Formula; Symmetry; Method; Result
triclinic Ag3FrF6; P1; DFT (r2SCAN); "effective electron mass m*e (∥ [101]) 0.32 m₀; me* at 15° from [10−1] 7.6 m₀; me* at 15° from the (010) plane normal 9.1 m₀"
La2TiVN5; Cmc21; DFT (r2SCAN); "a-axis electron effective mass 0.47 m₀; electron effective mass me* along the c direction 0.65 m₀; electron effective mass along b 2.7 m₀"
monoclinic C7H7IO2; P21; r2SCAN+rVV10; electron effective mass along b 1.6 m₀
orthorhombic SnZnAsP; I212121; DFT (r2SCAN); "electron effective mass along b 0.066 m₀; a-axis electron effective mass 0.067 m₀; electron effective mass me* along the c direction 0.072 m₀"
In3I2Cl; I4/mmm; r2SCAN+rVV10; "electron effective mass in the ab plane 0.47 m₀; electron effective mass me* along the c direction 0.37 m₀"
Ca2GeO4; Pnma; DFT (r2SCAN); "electron effective mass along b 0.47 m₀; electron effective mass me* along the c direction 0.47 m₀; a-axis electron effective mass 0.49 m₀"
C14H22N2NiO4S4; P-1; r2SCAN+rVV10; "a-axis electron effective mass 2.5 m₀; me* at 14° from the (010) plane normal 3.1 m₀; me* (⊥ ab) 21 m₀"
triclinic C11H17FN8O3; P-1; r2SCAN+rVV10; "me* at 4° from a 7.5 m₀; electron effective mass me* (16° off the b-axis) 9.9 m₀"